Calculations on TS1 for Ga–N cleavage by H3PO4 in the GaN cluster model Ga(OH)2(H2O)-NH2 in aqueous solution (3 further explicit waters, etchant at 1 mol/L, a path on which the metal first binds the new group; at this point: Ga-O forms) with ωB97M-V/SMD//B3LYP-D4 yield a Ga–N(leaving group) Wiberg bond index of 0.46, a net atomic charge of the gallium centre from intrinsic atomic orbitals of 1.37 e, an IAO-derived partial atomic charge on the N being displaced of -0.77 e and a Ga-O Wiberg bond order (forming bond) of 0.15.
With DFT (r2SCAN), we obtain for a Zn atom (bonded to 4 O; 1.92 Å from the defect) at an O vacancy (charge +2; the missing O was bonded to 4 Zn; nearest metals Zn at 1.9 Å, Zn at 2.1 Å, Zn at 2.4 Å, Zn at 3.0 Å and Zn at 3.3 Å) in non-crystalline Ga-Zn oxide of metal composition Ga:Zn = 1:2 (remark: not checked against measurements; a learned potential made the glass; without the cell's charged background, about 0.2 eV higher per unit of positive charge; with the core hole its sign may differ) an initial-state ΔBE(Zn 1s) vs. the Zn mean in the defect-free film of 0.02 eV and a Zn 1s BE shift (initial state only, same atom, defective minus pristine) of 0.12 eV.
With HSE06-D3(BJ) on r²SCAN+rVV10 geometries, we obtain for one NH3 molecule on free-standing monolayer h-BN with a 16-atom hole (four rings, fused as in pyrene) whose 10 rim atoms each carry one H (the relaxed defect's two sides differ, and one is called the upper) (remark: r2SCAN+rVV10 missed its lab check on the few such cases measured; partly strain, at r2SCAN+rVV10's lattice constant) a barrier to pass through the sheet from its deepest physisorption well of 0.023 eV.
With HSE06 on r²SCAN geometries, we obtain for a Zn atom (neighbours O at 1.95, 1.96 and 2.03 Å; H at 1.68 Å; nearest metal Zn at 2.98 Å; 1.68 Å from the defect) at an O vacancy holding one H (charge +1; as H on metal; the missing O was bonded to 2 In and 2 Zn; nearest metals Zn at 1.9 Å, In at 2.2 Å, In at 2.4 Å, Zn at 2.7 Å and Zn at 3.6 Å) in non-crystalline In-Zn oxide of metal composition In:Zn = 1:5 (remark: such values missed their lab check; a learned potential made the glass) a ⁶⁷Zn NMR quadrupolar coupling parameter C_Q of 13.4 MHz and an electric field gradient asymmetry parameter of 0.64.
With rev-vdW-DF2, we obtain for HI adsorbed on Si-terminated TaSi2(10-12) precovered with 7.9 Si per nm² (1.53 nm² cell) an I-H bond length of the adsorbed species of 1.68 angstrom.
Calculations on an O atom (of a hydroxyl; neighbours In at 2.17 Å (which has 6 O), In at 2.19 Å (6 O), In at 2.34 Å (5 O); H at 0.992 Å; 0.99 Å from the defect) at interstitial H (charge -1; as a hydroxyl; nearest metals In at 2.5 Å, In at 2.6 Å, Ga at 2.6 Å, In at 2.6 Å and In at 2.8 Å) in amorphous multicomponent oxide with In, Ga and Zn cations in a mole ratio of 3:2:1 with r²SCAN ΔSCF (remark: a learned potential made the glass; it may ionize in a larger cell; metals trap two of the electrons, and in HSE06 such forms are almost never as stable as charge +1; without the cell's charged background, about 0.2 eV higher per unit of positive charge) yield an O 1s chemical shift in binding energy, referenced to the average of all O sites in the defect-free film of 1.01 eV.
With hybrid DFT (HSE06), we obtain for Be on Ga's site in beta-Ga2O3 (space group C2/m) (charge +1, spin 1, on the Ga site with 4 O at a mean 1.84 Å, about C1 symmetry, nucleus: Be with 4 O at 1.59 to 1.79 Å, part of the defect, 1.79 Å from the atom with the most spin) (remark: a lower, rearranged state exists) an isotropic part of the beryllium-9 hyperfine coupling tensor of 3.07 MHz, a ⁹Be dipolar HFC constant A_dip (A∥ = A_iso + 2A_dip) of 0.63 MHz, a ⁹Be nuclear quadrupolar coupling constant CQ of -0.96 MHz, an asymmetry parameter η of 0.81, a net spin within the atom's Voronoi cell of -0.014 electrons and an atomic s spin population ρs (PAW sphere) of -0.005 electrons.
Calculations on the elementary step IrCl(CO)3* → Ir(CO)3* + Cl* on Cl-covered Ir(111) with 6.8 preadsorbed Cl atoms per nm² (1.03 nm² cell) with harmonic transition-state theory on optB88-vdW//rev-vdW-DF2 (remark: the same calculation in rev-vdW-DF2 missed its lab check on clean surfaces' barriers; the barrier may be too high, as the path starts above the reactants' lowest state; the saddle has no imaginary mode on a rigid slab; may be too fast, as any rise to the separated fragments isn't counted) yield a log10 k_fwd (s⁻¹) at 200 °C of 6.1, a log10 k_fwd (s⁻¹) at 300 °C of 7.3, a log10 k_fwd (s⁻¹) at 400 °C of 8.1 and a log10 of the reactive sticking coefficient at 300 °C, neglecting site blocking by the layer of 0.0.
With B3LYP-D4/C-PCM, we obtain for the second transition state in the aqueous cleavage of the Si-O bond of Si(CH=CH2)(CH3)2-OSiH3 (a cluster model of a silylated oxide or low-k film) by HF (3 further explicit waters, etchant at 1 mol/L, associative path; at this point: Si-O breaks and 2 H transfers) a silicon–oxygen separation along the bond to the leaving group of 1.862 angstrom and an imaginary-mode frequency νi (magnitude) of 487 cm⁻¹.
With rev-vdW-DF2//r²SCAN+rVV10, we obtain for the reaction Mg-O-H* + LaCp3 → Mg-O-La(C5H5)2* + CpH (next cycle's ligand exchange; following O-H* + MgCp2 → O-Mg(C5H5)* + CpH and then O-Mg(C5H5)* + H2O → O-Mg(OH)* + CpH; the grafted Mg is bonded to two O and one OH of the surface) on α-cristobalite SiO2(101) surface with 4.9 single silanol groups/nm² (1.63 nm² cell) (remark: r2SCAN+rVV10 missed its lab check on barriers; the reference surface relaxed to a lower form; the starting fragment isn't quite the equation's) a forward barrier from the adsorbed state of 0.39 eV, a transition-state energy relative to the separated reactants of -0.83 eV, a reverse activation barrier Ea,r with respect to the adsorbed products of 0.50 eV and an overall energy barrier including desorption (largest rise from any state to a subsequent one) of 0.39 eV.
With LAK on r²SCAN geometries, we obtain for a Ga atom (bonded to 5 O; 2.75 Å from the defect) at interstitial H (charge +1; as a hydroxyl; nearest metals Ga at 2.4 Å, Zn at 2.5 Å, Zn at 2.5 Å, Ga at 2.6 Å and Ga at 2.8 Å) in non-crystalline Ga-Zn oxide of metal composition Ga:Zn = 5:1 (remark: such values missed their lab check; a learned potential made the glass) a quadrupole interaction constant C_Q of the ⁷¹Ga nucleus of 23.6 MHz.
With hybrid DFT (HSE06), we obtain for an yttrium substitutional on lanthanum in A-La2O3 (charge -1, spin 1/2, about Cs symmetry) (remark: the defect's images may have set the spin's place) a total lanthanum spin population of 0.45 electrons, a total oxygen spin population of 0.48 electrons and a total yttrium spin population of 0.06 electrons.
Calculations on Zn_3 on fully CH3-terminated Si(111) (one CH3 on each top Si atom) (lowest heaped or upright form) with r²SCAN+rVV10 yield a r_min(Zn-Zn) within the cluster of 2.70 angstrom, a distance to the nearest surface H atom of 3.03 angstrom, a qB(cluster) of 0.04 e, a sum of the Hirshfeld spin moments of the cluster atoms of 0.0 μB and a metal–support adhesion energy of the whole cluster, with the free cluster held in its adsorbed shape (positive if bound) of 0.24 eV.
Calculations on the reaction Si2H6* → SiH3SiH2* + H* on Ni/Si-terminated NiSi(111) precovered with 1.9 dmap per nm² (1.54 nm² cell, dmap: 1-dimethylamino-2-propoxide) with rev-vdW-DF2 (remark: the layer has a lower arrangement that the search missed; the surface itself rearranges) yield a Si–H distance in the transition state, breaking bond of 1.97 angstrom, a magnitude of the imaginary frequency at the transition state in the rigid-slab approximation of 359 cm⁻¹, a net Bader charge of the adsorbate at the transition state of -0.09 e and a zero-point energy correction to the forward activation energy of -0.03 eV.
With DFT-LDA, we obtain for vacancy-compensated 12.5 cation% La-doped HfO2 in the polar Pca21 structure (3.12% of O sites vacant, layer-by-layer dopant filling of adjoining cation planes stacked along a) (stress-free, Hf28La4O62 cell, single domain, axis 1 the long one and 3 along the polarization as counted from fluorite) (remark: not checked against measurements) an elastic stiffness constant C11 of 360 GPa, an elastic stiffness constant C22 of 381 GPa, an elastic stiffness constant C33 of 372 GPa, an elastic stiffness constant C23 of 138 GPa, an elastic stiffness constant C13 of 125 GPa and an elastic stiffness constant C12 of 153 GPa.
With HSE06 on r²SCAN geometries, we obtain for an In atom (bonded to 5 O; to 6 O without the defect; 2.17 Å from the defect) at an O vacancy (charge +2; the missing O was bonded to 2 In and 2 Zn; nearest metals In at 2.0 Å, In at 2.2 Å, Zn at 2.6 Å, Zn at 2.9 Å and Zn at 3.1 Å) in amorphous multicomponent oxide with In, Ga and Zn cations in a mole ratio of 3:1:1 (remark: such values missed their lab check, which had only other elements; a learned potential made the glass; includes a lasting rearrangement of the glass) a C_Q(¹¹⁵In) of 114 MHz.
Calculations on molybdenum diffusing by the vacancy mechanism in hexagonal TaB2 (space group P6/mmm, hexagonal) (on Ta's site, paired with a vacancy of Ta) with DFT (r2SCAN) (remark: this method missed its lab check; the ideal crystal is unstable in this method) yield an activation energy of diffusion at a fixed vacancy concentration of 5.60 eV.
Calculations on a zirconium substitutional on hafnium paired with interstitial fluorine in monoclinic HfO2 (space group P2_1/c, monoclinic) (charge -1) with DFT (r2SCAN) yield an atoms-in-molecules (AIM) charge of one oxygen atom 1.8 Å from the defect's center of -1.27 e, an atoms-in-molecules (AIM) charge of one oxygen atom 1.9 Å from the defect's center of -1.28 e, an atoms-in-molecules (AIM) charge of one oxygen atom 2.4 Å from the defect's center of -1.36 e, an atoms-in-molecules (AIM) charge of one oxygen atom 2.6 Å from the defect's center of -1.29 e, an atoms-in-molecules (AIM) charge of one hafnium atom 2.8 Å from the defect's center of 2.66 e and an atoms-in-molecules (AIM) charge of one oxygen atom 2.9 Å from the defect's center of -1.35 e.
With harmonic transition-state theory on RPBE//rev-vdW-DF2, we obtain for the reaction RhCp(CO)2* → Rh(CO)2* + (Cp)* on Rh(211) precovered with 11.2 H per nm² (1.78 nm² cell) (remark: an adsorbate's ring lies on the surface, and has nearly left its metal; only an estimate, as no saddle converged; may be too fast, as any rise to the separated fragments isn't counted) a log10 k_fwd (s⁻¹) at 200 °C of 8.1, a log10 k_fwd (s⁻¹) at 300 °C of 9.0 and a log10 k_fwd (s⁻¹) at 400 °C of 9.6.
Calculations on an added S atom (bonded to 1 S at 2.02 Å and 1 Al at 2.41 Å with an angle of 120°; 0.6 Å into the amorphous Al2O3 from the interface) at S on O's site (charge +2; 0.6 Å into the amorphous Al2O3 from the interface) in a stack of monolayer MoS2 capped with amorphous Al2O3 with HSE06 on HSE06+D3(BJ) geometries (remark: one small model of the interface; includes a wider rearrangement of the stack; atoms move off their sites) yield an IAO-derived net atomic charge q(S) in the ground state of -0.21 e.
Calculations on an ordered monolayer of C6H6O (R-OH → RO* + H*, R = phenyl, H* on a surface anion) on α-Al2O3 (surface orientation (1-102), no adsorbates) (2.74 molecules per nm², 2 per cell) with rev-vdW-DF2 (remark: this kind of calculation missed its lab check) yield a monolayer thickness (top atom of the uncoated surface to top atom of the molecules, excluding H) of 3.6 angstrom.
Calculations on the gas-phase oxidative addition Rh(hfac)(CO)2 + N2H4 → Rh(hfac)(NH2)2(CO)2 (hfac: hexafluoroacetylacetonate) with ωB97X-D3(BJ) (remark: a species has a lower, rearranged form) yield a ΔS of reaction at 1 bar and 298 K of -153.2 J/(mol K) and a zero-point energy correction to the reaction enthalpy of -3.6 kJ mol⁻¹.
Calculations on B on C's site with added H near the interface of SiO2 on the polar faces of 4H-SiC (3.8 Å into the 4H-SiC from interface 1, the Si face, (0001), of 4H-SiC against SiO2) with hybrid DFT (HSE06) (remark: one site in one model; the passivant doesn't stay bonded at the defect; not checked against measurements) yield a hydrogen binding energy (> 0 if bound) relative to the interstitial 7.0 Å within 4H-SiC, EF at the CBM of 4H-SiC of -0.43 eV.
Calculations on an O atom (neighbours Ga at 1.85 Å (which has 5 O), Zn at 1.89 Å (4 O), Zn at 1.97 Å (4 O), Zn at 2.14 Å (4 O)) in non-crystalline Ga-Zn oxide of metal composition Ga:Zn = 1:5 (defect-free, quenched sample 6, 1 eV broadening, energy scale calibrated to ZnO's measured peak) with r²SCAN with half a core hole (remark: not checked against measurements; a learned potential made the glass) yield a peak absorption cross section at the oxygen K edge (1st peak out of 2) of 1.37 Mb and an O K-edge XANES peak height (absolute cross section, 2nd of 2 peaks) of 0.77 Mb.
With DFT (r2SCAN), we obtain for an O atom (bonded to 1 In, 2 Ga and 1 Zn; 2.88 Å from the defect) at an O vacancy (charge +2; the missing O was bonded to 1 In, 1 Ga and 1 Zn; nearest metals Zn at 2.2 Å, In at 2.4 Å, Ga at 2.7 Å, Ga at 3.2 Å and Ga at 3.8 Å) in amorphous multicomponent oxide with In, Ga and Zn cations in a mole ratio of 1:4:1 (remark: such values missed their lab check; a learned potential made the glass) an electric quadrupole coupling constant C_Q of the O-17 nucleus of 3.59 MHz and an electric field gradient asymmetry parameter of 0.51.
With r²SCAN+rVV10 on r²SCAN geometries, we obtain for an interstitial Fe in organosilicate glass (SiCOH) with CH2 making up a quarter of the inter-silicon bridges (charge -1, Fermi level at mid-gap, mean over cells' lowest sites) (remark: not checked against measurements; the glass is a bond-switching model) a solution energy referenced to bulk Fe of 4.56 eV and an incorporation energy relative to an isolated Fe atom of -0.32 eV.
Calculations on the gas-phase oxidative addition Ru(Me-amd)2(CO) + CH4 → RuH(Me-amd)2(CH3)(CO) (Me-amd: N,N'-dimethylacetamidinate) with ωB97X-D3(BJ) yield a relative entropy ΔS of the singlet TS in step 2 of 2 at 298 K and 1 bar (separated reactants as zero) of -160.5 J/(mol K) and a zero-point vibrational energy (ZPVE) of the transition state relative to the separated reactants for singlet step 2 of 2 of 2.9 kJ mol⁻¹.
With optB88-vdW//rev-vdW-DF2, we obtain for Al(N(CH3)2)3 adsorbed on Al-terminated RuAl(100) precovered with 1.9 (EtCp) per nm² (1.61 nm² cell) (remark: the layer has a lower arrangement that the search missed; the search may have missed a lower arrangement of the layer; a rough estimate, and no saddle) a molecular penetration barrier of the covering layer, gas-phase reference of 0.12 eV.
With RPBE//rev-vdW-DF2, we obtain for the surface dissociation step HCHO* + * → CH2* + O* on Hf/N-terminated HfN(100) (remark: not checked against measurements) a ΔrE for separately adsorbed species of -0.28 eV.
With RPBE, we obtain for an ordered alloy with Cd substituting for 1 of 16 Mo atoms in Mo (space group Im-3m, cubic) (neutral Mo15Cd cell of symmetry Pm-3m, in tension along [100], other stresses relaxed) (remark: not checked against measurements; earlier instabilities weren't tested) an ideal tensile strength (first maximum of the true stress) of 19.9 GPa, a nominal tensile strain at the stress maximum of 11.7 % and a relative change in ideal tensile strength (ITS) compared with the undoped material of -27.2 %.
Calculations on a-W54Si36C10 (melt-quenched) with r²SCAN on PBEsol geometries (remark: a learned potential made the glass) yield a W share of the Fermi-level PDOS (approx.) of 92 %, a Si share of the Fermi-level PDOS (approx.) of 6 % and a C share of the Fermi-level PDOS (approx.) of 2 %.
Calculations on the reaction Ru(CH2CHCH2)2(cod)* → Ru(CH2CHCH2)(cod)* + CH2CHCH2* on Ru(0001) precovered with 7.5 CO per nm² (1.59 nm² cell, cod: 1,5-cyclooctadiene) with optB88-vdW//rev-vdW-DF2 (remark: the same calculation in rev-vdW-DF2 missed its lab check on clean surfaces' barriers; the barrier may be too high, as the path starts above the reactants' lowest state; the saddle has no imaginary mode on a rigid slab; a lower path may have been missed; any barrier to entering the layer is left out; the saddle is mainly another motion than the bond's breaking) yield an apparent activation energy relative to the gas-phase reactant of -1.00 eV.